Calculations on Ba2NiPuO6 (Fm-3m) with r²SCAN+U yield a net magnetic moment of 0.40 μB/atom.
With DFT (r2SCAN), we obtain for monoclinic BaAg(SeO₃)₂ (C2/c) an electron mass (along b) of 2.0 m_e and an electron mass (at 22° from the normal to the bc plane) of 30 m_e.